Calculated properties

We ran DD-r2SCANH on 4H-silicon carbide (P6$_3$mc, #186) (-0.5% (11$\bar{2}$0) biaxial strain) and found that its calculated bandgap energy is 3.41 eV. Measurements on unstrained SiC (4H, P63mc) find a band gap of 3.3 eV (approximate).